CuMg2GaS4 in Pmn21, temperature: 300 by r²SCAN => phonon thermal conductivity κph in the direction where it is highest, from the Boltzmann equation with r2SCAN at 300 K 5.85 W m⁻¹ K⁻¹, isotopically pure average lattice thermal conductivity at 300 K (r2SCAN, BTE) 5.46 W m⁻¹ K⁻¹, four-phonon contribution to the total scattering rate of heat-carrying phonons at 300 K (BTE, r2SCAN) 12.0 %, r2SCAN BTE mean free path Λ50 at 50% thermal conductivity accumulation at 300 K 111.6 nm, κL along a at 300 K (BTE, r2SCAN) 5.57 W m⁻¹ K⁻¹, κL along b at 300 K (r2SCAN, phonon BTE) 4.82 W m⁻¹ K⁻¹
AgZn2GaSe4 in I-42m by r²SCAN => phonon thermal conductivity κph in the direction where it is highest, from the Boltzmann equation with r2SCAN at 300 K 3.22 W m⁻¹ K⁻¹
LaLu3S6 in P2_1/m by r²SCAN => phonon thermal conductivity κph in the direction where it is highest, from the Boltzmann equation with r2SCAN at 300 K 4.34 W m⁻¹ K⁻¹
CuBe2GaTe4 in I-4, temperature: 300 by r²SCAN+rVV10 => phonon thermal conductivity κph in the direction where it is highest, from the Boltzmann equation with r2SCAN at 300 K 19.42 W m⁻¹ K⁻¹, isotopically pure average lattice thermal conductivity at 300 K (r2SCAN, BTE) 19.84 W m⁻¹ K⁻¹, four-phonon contribution to the total scattering rate of heat-carrying phonons at 300 K (BTE, r2SCAN) 9.1 %, r2SCAN BTE mean free path Λ50 at 50% thermal conductivity accumulation at 300 K 230.4 nm, κL along a at 300 K (BTE, r2SCAN) 19.42 W m⁻¹ K⁻¹, κL along b at 300 K (r2SCAN, phonon BTE) 19.42 W m⁻¹ K⁻¹
BaCdSbF in P4/nmm by r²SCAN+rVV10 => phonon thermal conductivity κph in the direction where it is highest, from the Boltzmann equation with r2SCAN at 300 K 2.87 W m⁻¹ K⁻¹
MgBeSi2P4 in I-4 by r²SCAN => phonon thermal conductivity κph in the direction where it is highest, from the Boltzmann equation with r2SCAN at 300 K 36.34 W m⁻¹ K⁻¹
Sb2TeBr in R-3m by r²SCAN+rVV10 => phonon thermal conductivity κph in the direction where it is highest, from the Boltzmann equation with r2SCAN at 300 K 2.86 W m⁻¹ K⁻¹, relative increase in κph at T = 300 K with all elements monoisotopic (r²SCAN including dispersion forces) 0.74 %
Cd4Te3Se in Pmm2 by r²SCAN+rVV10 => phonon thermal conductivity κph in the direction where it is highest, from the Boltzmann equation with r2SCAN at 300 K 3.91 W m⁻¹ K⁻¹, relative increase in κph at T = 300 K with all elements monoisotopic (r²SCAN including dispersion forces) 0.9 %